Calculated properties

With rev-vdW-DF2, we obtain for hexafluorobutadiene adsorbed on bare Al(111) (coverage 0.91 per nm², reacted: split into 2 × F (on Al) and C4F4 (on Al), 2 C-F bonds opened) (remark: the same calculation in r2SCAN+rVV10 missed its lab check; other products may be lower) a reaction energy for chemisorption from the gas, with reaction at the surface (negative = exothermic) of -5.06 eV.

Calculations on SiH₃(NiPr₂) on hydroxylated wurtzite ZnO(0001) (5.6 bridging OH/nm²) (coverage 0.92 per nm², reacted: split into SiC6H16N (on O) and H (on Zn), 1 Si-H bond opened) with RPBE-D3//r2SCAN+rVV10 (remark: not checked against measurements; the slab has an unscreened polarization field; other products may be lower) yield a reaction energy for chemisorption from the gas, with reaction at the surface (negative = exothermic) of -2.08 eV.

With r2SCAN+rVV10, we obtain for adsorbed XeF₂ on bare Ta(110) (coverage 0.81 per nm², reacted: split into Xe (unbound) and 2 × F (on Ta), 2 Xe-F bonds opened) (remark: this method missed its lab check) a reaction energy for chemisorption from the gas, with reaction at the surface (negative = exothermic) of -8.87 eV.

Calculations on AcOH/Nb(110) (clean surface) (coverage 0.81 per nm², reacted: split into C2H3O (on Nb) and OH (on Nb), 1 C-O bond opened) with rev-vdW-DF2 (remark: the same calculation in r2SCAN+rVV10 missed its lab check; other products may be lower) yield a reaction energy for chemisorption from the gas, with reaction at the surface (negative = exothermic) of -3.93 eV.

Calculations on trisilylamine adsorbed on bare bixbyite In2O3(111) (coverage 0.56 per nm², reacted: split into Si3NH7 (on In and O), H (on O) and H (on In), 2 Si-H bonds opened) with RPBE-D3//r2SCAN+rVV10 (remark: not checked against measurements; electrons probably enter the slab's conduction band, so it's sensitive to the cell and method; other products may be lower) yield a reaction energy for chemisorption from the gas, with reaction at the surface (negative = exothermic) of -2.46 eV.

Calculations on MgCp2 adsorbed on bare TiN(111), ending in Ti (coverage 1.08 per nm², reacted: split into MgC10H6 (on Ti) and 4 × H (on Ti), 1 Mg-C and 4 C-H bonds opened) with r2SCAN+rVV10 (remark: this method missed its lab check; the slab's magnetism is unchecked; the slab's magnetism is probably much exaggerated; other products may be lower) yield a reaction energy for chemisorption from the gas, with reaction at the surface (negative = exothermic) of -8.80 eV.

With HSE06-D3//r2SCAN+rVV10, we obtain for H2O2 adsorbed on GaN(0001), with OH on three in four of the top Ga atoms and H2O on the rest (coverage 0.95 per nm², reacted: split into O2H (on Ga) and H (on O), 1 O-H bond opened) (remark: not checked against measurements; the slab has an unscreened polarization field; the surface is metastable, as it has a lower form; other products may be lower) a reaction energy for chemisorption from the gas, with reaction at the surface (negative = exothermic) of -0.87 eV.